First-principles data

CoV(PO4)2 (P21/m); r2SCAN+U; hull distance 48 meV per atom; mass density 3.62 g/cm^3
orthorhombic yttrium tungstate; HSE06; calculated minimum direct band gap 6.23 eV; calculated band gap with SOC 6.16 eV; calculated SOC-corrected minimum direct gap 6.22 eV